v2-sregTM run on Nb1 Zr2, slab model of the (100) surface, ≈8 Å thick, Nb → Ta substitution at the outermost Nb sites finished: theoretical Eg = 0.00 eV